amorphous La40Sr35Zr17Hf8 oxide by r2SCAN+rVV10 (remark: a learned potential made the glass) -> phonon heat capacity Cv(100 K) in the harmonic approximation 0.186 J/g·K, phonon heat capacity Cv(150 K) in the harmonic approximation 0.260 J/g·K, phonon heat capacity Cv(200 K) in the harmonic approximation 0.311 J/g·K, phonon heat capacity Cv(250 K) in the harmonic approximation 0.345 J/g·K, phonon heat capacity Cv(300 K) in the harmonic approximation 0.368 J/g·K, phonon heat capacity Cv(400 K) in the harmonic approximation 0.395 J/g·K
amorphous In75Hf20Ga5 oxide by r2SCAN+rVV10 (remark: a learned potential made the glass) -> phonon heat capacity Cv(500 K) in the harmonic approximation 0.391 J/g·K, phonon heat capacity Cv(600 K) in the harmonic approximation 0.402 J/g·K
amorphous Ta58Bi19Ti16Hf7 oxide by r2SCAN+rVV10 (remark: a learned potential made the glass) -> phonon heat capacity Cv(500 K) in the harmonic approximation 0.354 J/g·K, phonon heat capacity Cv(600 K) in the harmonic approximation 0.366 J/g·K
amorphous Co57B32P11 by r²SCAN (remark: a learned potential made the glass) -> phonon heat capacity Cv(500 K) in the harmonic approximation 0.565 J/g·K, phonon heat capacity Cv(600 K) in the harmonic approximation 0.580 J/g·K
non-crystalline Ge31Sb37Te27Se5 by r2SCAN+rVV10 (remark: a learned potential made the glass) -> phonon heat capacity Cv(100 K) in the harmonic approximation 0.183 J/g·K, phonon heat capacity Cv(150 K) in the harmonic approximation 0.208 J/g·K, phonon heat capacity Cv(200 K) in the harmonic approximation 0.219 J/g·K, phonon heat capacity Cv(250 K) in the harmonic approximation 0.225 J/g·K, phonon heat capacity Cv(300 K) in the harmonic approximation 0.228 J/g·K, phonon heat capacity Cv(400 K) in the harmonic approximation 0.231 J/g·K
an amorphous solid of 6.2% H, 49.5% N, 44.3% Si by atoms, at 2.8 g/cm³ by r2SCAN+rVV10 (remark: a learned potential made the glass) -> phonon heat capacity Cv(500 K) in the harmonic approximation 0.987 J/g·K, phonon heat capacity Cv(600 K) in the harmonic approximation 1.06 J/g·K
amorphous Al71La15Ba14 oxynitride with 32% N by r2SCAN+rVV10 (remark: a learned potential made the glass) -> phonon heat capacity Cv(500 K) in the harmonic approximation 0.612 J/g·K, phonon heat capacity Cv(600 K) in the harmonic approximation 0.639 J/g·K
amorphous Ge8In5Se87 by r2SCAN+rVV10 (remark: a learned potential made the glass) -> phonon heat capacity Cv(100 K) in the harmonic approximation 0.223 J/g·K, phonon heat capacity Cv(150 K) in the harmonic approximation 0.261 J/g·K, phonon heat capacity Cv(200 K) in the harmonic approximation 0.280 J/g·K, phonon heat capacity Cv(250 K) in the harmonic approximation 0.290 J/g·K, phonon heat capacity Cv(300 K) in the harmonic approximation 0.296 J/g·K, phonon heat capacity Cv(400 K) in the harmonic approximation 0.302 J/g·K
non-crystalline 61TiO2·39PbO by r2SCAN+rVV10 (remark: a learned potential made the glass) -> phonon heat capacity Cv(500 K) in the harmonic approximation 0.432 J/g·K, phonon heat capacity Cv(600 K) in the harmonic approximation 0.445 J/g·K
non-crystalline Ge19Sb17Se64 by r2SCAN+rVV10 (remark: a learned potential made the glass) -> phonon heat capacity Cv(500 K) in the harmonic approximation 0.288 J/g·K, phonon heat capacity Cv(600 K) in the harmonic approximation 0.290 J/g·K
non-crystalline 42.9La2O3·57.1ZrO2 by r2SCAN+rVV10 (remark: a learned potential made the glass) -> phonon heat capacity Cv(100 K) in the harmonic approximation 0.174 J/g·K, phonon heat capacity Cv(150 K) in the harmonic approximation 0.254 J/g·K, phonon heat capacity Cv(200 K) in the harmonic approximation 0.310 J/g·K, phonon heat capacity Cv(250 K) in the harmonic approximation 0.348 J/g·K, phonon heat capacity Cv(300 K) in the harmonic approximation 0.374 J/g·K, phonon heat capacity Cv(400 K) in the harmonic approximation 0.406 J/g·K
amorphous Co66B28C6 by r²SCAN (remark: a learned potential made the glass) -> phonon heat capacity Cv(500 K) in the harmonic approximation 0.538 J/g·K, phonon heat capacity Cv(600 K) in the harmonic approximation 0.551 J/g·K
non-crystalline 45.2SnO2·19In2O3·35.7SiO2 by r2SCAN+rVV10 (remark: a learned potential made the glass) -> phonon heat capacity Cv(500 K) in the harmonic approximation 0.509 J/g·K, phonon heat capacity Cv(600 K) in the harmonic approximation 0.531 J/g·K
amorphous C42H29Si29 at 2.034 g/cm³ by r2SCAN+rVV10 (remark: a learned potential made the glass) -> phonon heat capacity Cv(500 K) in the harmonic approximation 1.25 J/g·K, phonon heat capacity Cv(600 K) in the harmonic approximation 1.36 J/g·K
amorphous Al69Hf31 oxynitride with 20% N by r2SCAN+rVV10 (remark: a learned potential made the glass) -> phonon heat capacity Cv(500 K) in the harmonic approximation 0.547 J/g·K, phonon heat capacity Cv(600 K) in the harmonic approximation 0.573 J/g·K
amorphous Ta50Ir50 by r²SCAN (remark: a learned potential made the glass; some cells are partly ordered) -> phonon heat capacity Cv(100 K) in the harmonic approximation 0.101 J/g·K, phonon heat capacity Cv(150 K) in the harmonic approximation 0.117 J/g·K, phonon heat capacity Cv(200 K) in the harmonic approximation 0.124 J/g·K, phonon heat capacity Cv(250 K) in the harmonic approximation 0.127 J/g·K, phonon heat capacity Cv(300 K) in the harmonic approximation 0.129 J/g·K, phonon heat capacity Cv(400 K) in the harmonic approximation 0.131 J/g·K
non-crystalline 67.4ZnO·21.8MgO·3.6Ga2O3·7.3WO3 by r2SCAN+rVV10 (remark: a learned potential made the glass) -> phonon heat capacity Cv(500 K) in the harmonic approximation 0.583 J/g·K, phonon heat capacity Cv(600 K) in the harmonic approximation 0.601 J/g·K
non-crystalline As48Te52 by r2SCAN+rVV10 (remark: a learned potential made the glass) -> phonon heat capacity Cv(500 K) in the harmonic approximation 0.241 J/g·K, phonon heat capacity Cv(600 K) in the harmonic approximation 0.242 J/g·K
non-crystalline Si0.62Al0.38O0.849N0.641 by r2SCAN+rVV10 (remark: a learned potential made the glass) -> phonon heat capacity Cv(100 K) in the harmonic approximation 0.207 J/g·K, phonon heat capacity Cv(150 K) in the harmonic approximation 0.367 J/g·K, phonon heat capacity Cv(200 K) in the harmonic approximation 0.510 J/g·K, phonon heat capacity Cv(250 K) in the harmonic approximation 0.632 J/g·K, phonon heat capacity Cv(300 K) in the harmonic approximation 0.733 J/g·K, phonon heat capacity Cv(400 K) in the harmonic approximation 0.882 J/g·K
non-crystalline 65La2O3·35Al2O3 by r2SCAN+rVV10 (remark: a learned potential made the glass) -> phonon heat capacity Cv(500 K) in the harmonic approximation 0.454 J/g·K, phonon heat capacity Cv(600 K) in the harmonic approximation 0.468 J/g·K
non-crystalline B28C65H7 (3.063 g/cc) by r2SCAN+rVV10 (remark: a learned potential made the glass; the glass is under strong stress) -> phonon heat capacity Cv(500 K) in the harmonic approximation 1.35 J/g·K, phonon heat capacity Cv(600 K) in the harmonic approximation 1.55 J/g·K
non-crystalline As26Te40Se34 by r2SCAN+rVV10 (remark: a learned potential made the glass) -> phonon heat capacity Cv(500 K) in the harmonic approximation 0.253 J/g·K, phonon heat capacity Cv(600 K) in the harmonic approximation 0.254 J/g·K
non-crystalline 30.7Al2O3·26.1HfO2·24.8ZrO2·18.3SiO2 by r2SCAN+rVV10 (remark: a learned potential made the glass) -> phonon heat capacity Cv(100 K) in the harmonic approximation 0.165 J/g·K, phonon heat capacity Cv(150 K) in the harmonic approximation 0.269 J/g·K, phonon heat capacity Cv(200 K) in the harmonic approximation 0.357 J/g·K, phonon heat capacity Cv(250 K) in the harmonic approximation 0.427 J/g·K, phonon heat capacity Cv(300 K) in the harmonic approximation 0.481 J/g·K, phonon heat capacity Cv(400 K) in the harmonic approximation 0.555 J/g·K
amorphous Al82Zr18 oxide by r2SCAN+rVV10 (remark: a learned potential made the glass) -> phonon heat capacity Cv(100 K) in the harmonic approximation 0.198 J/g·K, phonon heat capacity Cv(150 K) in the harmonic approximation 0.348 J/g·K, phonon heat capacity Cv(200 K) in the harmonic approximation 0.480 J/g·K, phonon heat capacity Cv(250 K) in the harmonic approximation 0.588 J/g·K, phonon heat capacity Cv(300 K) in the harmonic approximation 0.671 J/g·K, phonon heat capacity Cv(400 K) in the harmonic approximation 0.785 J/g·K
amorphous Si5Te49Se46 by r2SCAN+rVV10 (remark: a learned potential made the glass) -> phonon heat capacity Cv(100 K) in the harmonic approximation 0.192 J/g·K, phonon heat capacity Cv(150 K) in the harmonic approximation 0.217 J/g·K, phonon heat capacity Cv(200 K) in the harmonic approximation 0.229 J/g·K, phonon heat capacity Cv(250 K) in the harmonic approximation 0.235 J/g·K, phonon heat capacity Cv(300 K) in the harmonic approximation 0.239 J/g·K, phonon heat capacity Cv(400 K) in the harmonic approximation 0.243 J/g·K
non-crystalline 66SnO2·27SiO2·7ZnO by r2SCAN+rVV10 (remark: a learned potential made the glass) -> phonon heat capacity Cv(500 K) in the harmonic approximation 0.518 J/g·K, phonon heat capacity Cv(600 K) in the harmonic approximation 0.540 J/g·K
a-Fe44Co27Ta17Nb12 by r²SCAN (remark: a learned potential made the glass) -> phonon heat capacity Cv(500 K) in the harmonic approximation 0.295 J/g·K, phonon heat capacity Cv(600 K) in the harmonic approximation 0.297 J/g·K
non-crystalline Ga20Ge25As6Se49 by r2SCAN+rVV10 (remark: a learned potential made the glass) -> phonon heat capacity Cv(500 K) in the harmonic approximation 0.325 J/g·K, phonon heat capacity Cv(600 K) in the harmonic approximation 0.327 J/g·K
non-crystalline Ge23Sb20Te19S38 by r2SCAN+rVV10 (remark: a learned potential made the glass) -> phonon heat capacity Cv(500 K) in the harmonic approximation 0.314 J/g·K, phonon heat capacity Cv(600 K) in the harmonic approximation 0.316 J/g·K
amorphous Si50B30P20 oxide by r2SCAN+rVV10 (remark: a learned potential made the glass) -> phonon heat capacity Cv(100 K) in the harmonic approximation 0.277 J/g·K, phonon heat capacity Cv(150 K) in the harmonic approximation 0.425 J/g·K, phonon heat capacity Cv(200 K) in the harmonic approximation 0.554 J/g·K, phonon heat capacity Cv(250 K) in the harmonic approximation 0.665 J/g·K, phonon heat capacity Cv(300 K) in the harmonic approximation 0.760 J/g·K, phonon heat capacity Cv(400 K) in the harmonic approximation 0.910 J/g·K
non-crystalline B0.34Y0.3Si0.19Al0.17O1.478N0.078 by r2SCAN+rVV10 (remark: a learned potential made the glass) -> phonon heat capacity Cv(100 K) in the harmonic approximation 0.231 J/g·K, phonon heat capacity Cv(150 K) in the harmonic approximation 0.358 J/g·K, phonon heat capacity Cv(200 K) in the harmonic approximation 0.461 J/g·K, phonon heat capacity Cv(250 K) in the harmonic approximation 0.546 J/g·K, phonon heat capacity Cv(300 K) in the harmonic approximation 0.615 J/g·K, phonon heat capacity Cv(400 K) in the harmonic approximation 0.717 J/g·K
non-crystalline Ga23As37S40 by r2SCAN+rVV10 (remark: a learned potential made the glass) -> phonon heat capacity Cv(500 K) in the harmonic approximation 0.426 J/g·K, phonon heat capacity Cv(600 K) in the harmonic approximation 0.430 J/g·K